Mg2PtSi (#194) by r2SCAN meta-GGA → E_form -0.66 eV atom⁻¹
Au2P2S6 (#166) by r2SCAN meta-GGA → E_form -0.16 eV atom⁻¹
Pd5Te3 (#5) by r²SCAN+rVV10 → E_form -0.34 eV atom⁻¹
K2Pr2Sb2O (#139) by r2SCAN meta-GGA → E_form -1.56 eV atom⁻¹
CsRuClO6 (#2) by r2SCAN meta-GGA → E_form -0.83 eV atom⁻¹
K2NiAs2 (#63) by r²SCAN+rVV10 → E_form -0.53 eV atom⁻¹
SrTi2H6 (#11) by r2SCAN meta-GGA → E_form -0.53 eV atom⁻¹
Pd2SnBi2 (#58) by r²SCAN+rVV10 → E_form -0.32 eV atom⁻¹
CeCoC (#14) by r2SCAN meta-GGA → E_form -0.21 eV atom⁻¹
Mg2FeInMo2O8 (Imm2) by r²SCAN+U → E_form -2.21 eV atom⁻¹
potassium arsenide (#194) by r²SCAN+rVV10 → E_form -0.47 eV atom⁻¹; vs measured: formation enthalpy -186.2 kJ/mol (298 K)
Mg2ZrAu (#12) by r2SCAN meta-GGA → E_form -0.35 eV atom⁻¹